Computed values

Q: What does HSE06, as a correction to r²SCAN+rVV10 give for a (110)-oriented CuGaSnS4 surface in #74?
A: The HSE06 ionization potential of the most stable surface is 6.24 eV and the HSE06 electron affinity is 4.66 eV.

Task: estimate the HSE06, as a correction to r²SCAN+rVV10 result for a (0001)-oriented Hg3TiO2F6 surface in #166.
Answer: HSE06 ionization potential of the most stable surface 8.04 eV and HSE06 electron affinity 5.44 eV

Q: What does HSE06, as a correction to r²SCAN+rVV10 give for the (110) surface of CdAs2 in I4122 (remark: about 0.7 eV more on a face of like energy)?
A: The HSE06 ionization potential of the most stable surface is 4.51 eV and the HSE06 electron affinity is 3.58 eV.

Task: estimate the HSE06, as a correction to r²SCAN+rVV10 result for the (10-10) surface of La3AgSnS7 in P63 (remark: about 0.7 eV less on a face of like energy).
Answer: HSE06 ionization potential of the most stable surface 6.33 eV and HSE06 electron affinity 3.38 eV